trigonal BiCl₆CoRb [P312, no. 149], ferromagnetic configuration by DFT-r2SCAN -> maximum spin magnetic moment on a single atom 2.603 μ_B